Calculated properties

At the DFT (r2SCAN) level, a neutral B vacancy in Ca2Ir2B (Immm) (B-rich) shows a defect formation enthalpy ΔH$_{f}$ of 2.43 eV.